Simulation summary

Calculations on O incorporated on the S sublattice (O_S) in a sheet of ordered MoS0.5SeTe0.5 (1 in 6) with DFT-HSE06 (remark: doubtful) yield an EA of 3.98 eV.
With DFT-PBEsol, we obtain for ordered Mg0.4Cd0.6S(1 0 0) in I-4m2 (4.1 Å film) an EA of 3.71 eV.
Calculations on B2NP(1 0 0) in Pmn2_1 (12.9 Å film) with r2SCAN+D3(BJ)-ATM yield an EA of 3.81 eV.
Calculations on ordered Mg0.4Hg0.2Zn0.4Se(11-20) in R3m (8.3 Å film) with DFT-r2SCAN yield an EA of 3.95 eV.
With DFT-HSE06, we obtain for an isolated sheet of MgMn2O8 an EA of 6.31 eV.
With DFT-PBEsol, we obtain for MgCd2Se3(0 1 0) in Imm2 (19.2 Å film) an EA of 4.59 eV.
Calculations on a sheet of W3S4Te2 in Cm (1 layer) with r2SCAN+D3(BJ) (remark: doubtful) yield an EA of 3.16 eV.
Calculations on the (100) surface of BaAl2S4 in I422 (15.3 Å film) with DFT (LDA) yield an EA of 3.15 eV.
With PBEsol+D3(BJ), we obtain for a sheet of Sn3Ge2S5Se5 in Cm (2 layers) (remark: doubtful) an EA of 5.27 eV.
With rVV10, we obtain for a sheet of In2Te5 in C2/m (4 layers) an EA of 4.41 eV.
With BLYP, we obtain for a sheet of Mo3S2Se4 (remark: doubtful) an EA of 3.60 eV.
Calculations on an isolated sheet of ZrS2 with DFT-HSE06 yield an EA of 5.07 eV.
Calculations on RbLi2BiCl6(11-20) in R-3 (9.9 Å film) with DFT-PBEsol (remark: doubtful: the cell's symmetry or starting geometry may have kept it from a lower structure) yield an EA of 3.71 eV.
With r2SCAN+rVV10, we obtain for a sheet of WTe2 in P-6m2 (2 layers) an EA of 3.72 eV.
With HISS, we obtain for BaCeN2(11-20) in P6_3/mmc (7.3 Å film) an EA of 0.94 eV.
Calculations on CdInSbS(11-20) in R3m (11.0 Å film) with DFT (LDA) yield an EA of 4.42 eV.